In2GaSb3 (space group P3m1), +4.5% biaxial strain in the (10-10) plane, other dimensions held
functional: PBEsol
near-Fermi-level density of states (DOS, window half-width ≈ 0.2 eV): 0.053 states/eV per atom
E_strain: 39.08 meV/atom
mean in-plane stress σ∥ (positive = tensile): 3.866 GPa

ZrTa8AlC6 (zirconium tantalum aluminum carbide) (space group #187), (0001) biaxial strain, ε = -1.6%
functional: PBEsol
a-axis lattice constant: 3.062 Å
c-axis lattice parameter: 25.13 Å
density: 13.33 g/cc
mean nearest-neighbour distance: 2.267 Å
minimum distance from Al to its nearest neighbors: 2.861 Å
largest Al–ligand distance in the first coordination shell: 3.062 Å

ZnCdSi2O6 (space group #8), (010) biaxial strain, ε = +0.75%
functional: PBE+D3
average electron effective mass: 0.30 m_e

NaNiSiO4 (space group P212121)
functional: PBE+U
V/N: 14.2 Å3/atom

4H-zinc monosulfide, (0001) biaxial strain, ε = -1.5%
functional: PBEsol
ε⊥ (normal to the (0001) plane): 0.979 %

lanthanum yttriate (space group #12), (001) biaxial strain, ε = -3%
functional: HSE06@PBE
calculated band gap: 5.72 eV

LiSbS2 (space group #166)
functional: GW (G₀W₀@PBEsol)
calculated band gap: 1.41 eV

SnZrO3 (tin zirconium oxide) (space group #99)
functional: PBEsol
remark: doubtful: it includes the strain energy of another functional's geometry
formation energy per atom: -2.51 eV atom⁻¹

Hg4SnSeTe4 (space group #160), fixed Pb4SnSeTe4 cell
functional: r2SCAN
remark: doubtful
near-Fermi-level density of states (DOS, window half-width ≈ 0.2 eV): 0.350 states/eV per atom

MoSeTe, sheet
functional: r2SCAN
calculated band gap: 1.34 eV

CuHFCl (space group #160)
functional: PBE+D3(BJ)
remark: doubtful
direction-averaged hole mass mh (harmonic mean): 0.868 m_e

V2S3Te (space group P3m1)
functional: PBE+D3(BJ)
formation energy per atom: -0.80 eV atom⁻¹

Ti-V compound TiV2 (space group #227), fixed HfV2 cell
functional: r2SCAN
mean nearest-neighbour distance: 2.726 Å
average distance from the Ti site to its 16 nearest neighbors: 3.056 Å

carborundum (space group #187)
functional: AM05
formation energy per atom: 0.94 eV atom⁻¹
measured: SiC (phase not stated): formation enthalpy -65.3 kJ/mol (298 K)

rock-salt lithium chloride, +2.4% biaxial (110) strain at constant perpendicular cell length
functional: PBEsol
remark: doubtful
direction-averaged hole mass mh (harmonic mean): 1.129 m_e

NbMnCoTl (space group F-43m)
functional: r2SCAN
remark: not the ground state
DOS at EF: 0.925 states/eV per atom
Fermi-surface average of vF: 2.147 10⁵ m/s
spin polarization P close to the Fermi level: -67.93 %
highest spin magnetic moment among all atomic sites: 3.339 μ_B